formula; symmetry; system; functional; remark; perpendicular strain ε⊥ along the (0001) normal [%]
NiFe3Na3O8; R-3m, No. 166; (0001) biaxial strain, ε = +0.8%; PBEsol; doubtful; -0.574
Na3BrI2; P-3m1, No. 164; (0001) biaxial strain, ε = +1%; PBE; -; -0.865
Co4FeDy; P-6m2, No. 187; (0001) biaxial strain, ε = +0.5%; PBEsol; -; -0.409
MoN; P63/mmc, No. 194; (0001) biaxial strain, ε = +3%; PBE; -; -1.601
ZrTa4W3C8; R3m; -1.6% biaxial strain in the (0001) plane; PBEsol; -; 1.472
VNb2HfC4; R3m, No. 160; (0001) biaxial strain, ε = -0.5%; PBE; -; 0.329
YInGa2O6; P-3m1; -1.5% biaxial strain in the (0001) plane; PBEsol; -; 1.647
AlBN2; R3m; +2% biaxial strain in the (0001) plane; r²SCAN; -; -0.559
Nb3Te4; P63/m, No. 176; (0001) biaxial strain, ε = +1.5%; PBE; -; -1.061
Ba2STe; R-3m, No. 166; (0001) biaxial strain, ε = -0.75%; r²SCAN; -; 0.698
MgHgSe2; R3m; -1.6% biaxial strain in the (0001) plane; PBE; -; 1.364
CdAs2O6; P-31m, No. 162; (0001) biaxial strain, ε = +1%; PBEsol; -; -0.882
W3Ti5C4; R3m, No. 160; (0001) biaxial strain, ε = +1%; PBEsol; -; -0.761
PbSi6C7; R3m, No. 160; (0001) biaxial strain, ε = -1.5%; PBEsol; -; 0.389
Ge2SbGaTe5; P3m1; -1.5% biaxial strain in the (0001) plane; rev-vdW-DF2; -; 1.617
Ag2Au5; R-3m, No. 166; (0001) biaxial strain, ε = +1.5%; PBE; -; -1.621